{"formula": "α-Al2O3", "sg": "R-3c", "case": "Pb on Al's site, with the pure elements as reservoirs", "xc": "HSE06", "remark": "not checked against measurements", "defect formation energy with E_F halfway between the VBM and CBM [eV]": 9.52, "favoured charge state with the Fermi energy at the middle of the band gap [e]": 1, "formation energy E_f of the defect with charge +1 for a Fermi level at the top of the valence band [eV]": 5.46, "formation energy E_f of the defect with charge 0 for a Fermi level at the top of the valence band [eV]": 9.59, "formation energy E_f of the defect with charge -1 for a Fermi level at the top of the valence band [eV]": 13.88}
{"formula": "GaMe3 adsorbed on fluorinated β-Ga2O3(010), with 2.9 terminal F and 8.7 bridging F per nm²", "case": "molecular adsorbate, areal density 0.73 nm⁻²", "xc": "HSE06-D3//r²SCAN+rVV10", "remark": "not checked against measurements; partly dissociated, with a bond stretched by over 18%; the surface is metastable, as it has a lower form; at best metastable, as a reacted form is lower in r2SCAN+rVV10", "binding energy to the surface (negative if bound) [eV]": -1.22}
{"formula": "bulk iridium", "sg": "Fm-3m", "case": "etch reaction Ir(s) + 2 HCl(g) + 3 CO(g) → IrCl2(CO)3(g) + H2(g)", "xc": "RPBE//r²SCAN+rVV10", "remark": "only r2SCAN+rVV10 has a lab check's verdict", "overall reaction energy, normalized per atom removed [eV]": -1.23}
{"formula": "gaseous HCN", "case": "10 Pa in 100 Pa N2", "xc": "unimolecular rate theory on PBE0-D3(BJ)", "remark": "the same calculation in ωB97M-V missed its lab check on main-group rates", "log10 of an upper bound on the summed rates of all one-step unimolecular decomposition channels in s⁻¹ at 100 °C": -63.5, "log10 of an upper bound on the summed rates of all one-step unimolecular decomposition channels in s⁻¹ at 200 °C": -47.9, "log10 of an upper bound on the summed rates of all one-step unimolecular decomposition channels in s⁻¹ at 300 °C": -37.8, "log10 of an upper bound on the summed rates of all one-step unimolecular decomposition channels in s⁻¹ at 400 °C": -30.7}